With ωB97M-V/SMD//B3LYP-D4 with no outer waters, we obtain for the [Mn(C₃H₂O₄)(OH)(H₂O)₃]⁻ anion in water (trigonal bipyramidal, sextet, ligand bound by 1 carboxyl O; ligand, in any protonation state: malonate) a Mn–O(carboxyl) Wiberg bond index of 0.18, a WBO(Mn–OH) of 0.35, a minimum manganese–water Wiberg bond index of 0.13 and a highest Wiberg bond index (WBI) between Mn and a coordinated water molecule of 0.17.